First-principles data

KLiTl2O2 (Cm) by PBEsol (remark: without LO-TO splitting) → highest Γ-point phonon frequency 428 cm⁻¹
GaAlN2 (R-3m), +0.75% uniaxial strain along [0001] by B1WC → calculated band gap 3.23 eV
chalcopyrite ZnSnN<sub>2</sub>, +0.5% (001) biaxial strain by r2SCAN+D3(BJ) → average volume per atom 13.4 Å³ per atom
cubic TaIrSi (F-43m) by MS2 (remark: doubtful: it includes the strain energy of another functional's geometry) → ΔH<sub>f</sub> -0.58 eV/atom
Ba2MgIn3 (Cm) by MS-PBEl → density of states within about 0.2 eV of the Fermi energy 0.516 states/eV per atom
orthorhombic In<sub>5</sub>As<sub>3</sub>S<sub>3</sub> (Pmm2) by PBEsol → VRH shear modulus G 13.68 GPa, Young's modulus (Voigt–Reuss–Hill average) 35.85 GPa, Poisson's ratio ν<sub>H</sub> in the Hill approximation 0.311, longitudinal sound speed in the polycrystalline material 3.222 km/s, S-wave velocity of the polycrystalline material 1.689 km/s, elastic Debye temperature θ<sub>D</sub> 184.8 K
orthorhombic SnGe<sub>2</sub>SiO<sub>8</sub> (Cmmm) by PET-OMAD-S (machine-learned potential) → compression modulus 226 GPa
monoclinic Sn<sub>5</sub>GeSi<sub>4</sub>C<sub>2</sub> (Cm) by r2SCAN → average bond length from Ge to its 2 closest atoms 2.144 Å, average bond length from Sn to its 2 closest atoms 2.546 Å
Mo2RhIr (Pmmm) by PBEsol → S-wave velocity of the polycrystalline material 3.576 km/s, elastic Debye temperature θ<sub>D</sub> 486.3 K
tetragonal ordered ZrIn<sub>0.5</sub>Al<sub>0.5</sub> (P4/mmm) by HSE06 → density of states within about 0.4 eV of the Fermi energy 0.492 states/eV per atom
T′-La2PdO4 (I4/mmm), on the lattice of La2CuO4 by PBEsol (remark: without LO-TO splitting) → highest Γ-point phonon frequency 645 cm⁻¹
SbGa2Al3As6 (P3m1) by SOGGA → average volume per atom 24.1 Å³ per atom
Ba2Ag2Bi2Se5S (Pm) by r2SCAN → average electron effective mass 0.34 m_0
hexagonal Mn<sub>3</sub>Ge (P6<sub>3</sub>/mmc) by HSE06 → average volume per atom 16.5 Å³ per atom
cubic K<sub>2</sub>SCl<sub>6</sub> (Fm-3m) by PBEsol → static dielectric constant ε<sub>0</sub> 10.1
tetragonal Sc<sub>2</sub>AgSi<sub>2</sub> (P4/mbm) by PBEsol → average volume per atom 17.3 Å³ per atom